Compound & Space group & System & Functional & Remark & Quadrupole coupling eQVzz/h of ⁶⁹Ga [MHz] & Net spin on the atom (in its Voronoi cell) [electrons] \\
\hline
wurtzite gallium nitride & P6$_3$mc, hexagonal & Sb atom occupying a N lattice site, charge +1, spin 1/2, about C1 symmetry, nucleus: Ga with 4 N at 1.92 to 1.96 Å, 5.01 Å from the atom with the most spin & r2SCAN on HSE06 geometries & - & -11.4 & 0.007 \\
InGaZnO$_4$ (IGZO) & P2/m, monoclinic & vacancy–Ga defect pair ($\mathrm{Va_{Zn}}$–$\mathrm{Ga_{Zn}}$), Ga and Zn ordered in rows, charge 0, spin 1/2, about Cs symmetry, nucleus: Ga with 5 O at 1.88 to 2.05 Å, part of the defect, 4.85 Å from the atom with the most spin & r2SCAN on HSE06 geometries & this charge is never the stable one & -9.27 & 0.000 \\
monoclinic gallium oxide & - & H–C defect pair ($\mathrm{H_{i}}$–$\mathrm{C_{O}}$), charge 0, spin 1/2, on the O site with 3 Ga at a mean 1.91 Å, about Cs symmetry, nucleus: Ga with 3 O at 1.84 to 1.88 Å and 1 C at 1.91 Å, 1.91 Å from the atom with the most spin & DD-PBE0 on HSE06 geometries & this charge is never the stable one & -37.7 & 0.003 \\